Simulation summary

LaAlV2O8 (space group No. 164) / r2SCAN / electron occupation of the 3d subshell per vanadium atom: 2.9 / DOS-weighted average of E − E_VBM over occupied V 3d states: -3.38 eV / electron occupation of the 2p subshell per oxygen atom: 4.8 / DOS-weighted average of E − E_VBM over occupied O 2p states: -2.41 eV
Y6CuZn5 (space group No. 65) / r2SCAN / intraband plasma frequency: 3.69 eV / rms electron group velocity at EF: 3.70 ×10⁵ m/s / ρλ: 14.3 ×10⁻¹⁶ Ω m² / minimum plasma frequency: 3.49 eV / largest intraband plasma frequency: 3.86 eV / ρλ along the most favorable axis: 13.3 ×10⁻¹⁶ Ω m²